HfNb3V2N6 in P3m1, neutral N vacancy (site 1 of 6), 48-atom cell by PBEsol => electronic DOS in a window of about ±0.4 eV centered on the Fermi energy 0.393 states/eV per atom
thortveitite-type In2Si2O7, Ge_{In}, substituted fraction x = 1/6 by r2SCAN => substitution energy 2.8 eV
BaSr (10-10) surface in P-3m1, slab thickness = 7.4 Å by r2SCAN => surface energy 0.3 J m-2
Rh2Pt (100) surface in Pnma, slab thickness = 8.1 Å by HSE12s (remark: doubtful: it includes the strain energy of another functional's geometry) => surface energy 2.3 J m-2
CaYSeS in R3m, neutral Se vacancy, 28-atom cell, from the pure elements by r2SCAN+D3(BJ)-ATM+SOC (remark: doubtful: it includes the strain energy of another functional's geometry) => E_form 4.9 eV
IrSnSe in P21/c, Al_{Sn}, substituted fraction x = 1/12 by HSE06 => computed largest gap near E_F 0.835 eV, computed occupied-unoccupied gap 0.000 eV
Mo3Cr in Pm-3n, V_{Cr}×, cell size N_atoms = 32 by r2SCAN-L => electronic DOS in a window of about ±0.4 eV centered on the Fermi energy 0.837 states/eV per atom
Fe4CoPt in P2/m by r2SCAN => a-axis lattice constant 4.084 Å, lattice constant b 4.090 Å, cell length c 4.927 Å, crystal density 10.58 g/cm³, mean distance to the closest neighbouring atom 2.509 Å, average distance from Co to its 14 nearest neighbors 2.707 Å
La2Ni3Ge (11-20) surface in P-6m2, slab thickness = 6.1 Å by PBEsol => computed band-gap energy 0.0 eV
NiPt in I41/amd by CHGNet 0.3.0 (machine-learned potential) => volume per atom 13 A^3/atom
Sr2NH in R-3m by HSE06 => computed E_g (direct) 2.775 eV
BaMnP2Se8 (10-10) surface in P-3, slab thickness = 10.5 Å by r2SCAN => electron affinity χ 5.6 eV
Pt4Cu2Al9 in P3m1, Ga_{Al} (site 6 of 9), substituted fraction x = 1/27 by r2SCAN => substitution energy 0.5 eV
fcc Ir in Fm-3m, Y substituting for Ir, 1 in 27 by HSE06 (remark: doubtful: it includes the strain energy of another functional's geometry) => substitution energy -0.2 eV
Sn3GeSi12 in Cm, Sn_{Si}× (site 5 of 12), cell size N_atoms = 32 by PBEsol (remark: doubtful: it relaxed to a cell whose proportions differ from the given one's by over 8%) => electronic DOS in a window of about ±0.4 eV centered on the Fermi energy 0.160 states/eV per atom
PbMn2I6 in C2/m, ultrathin sheet, 2-layer stack by HSE06+D3 => electron affinity χ 3.1 eV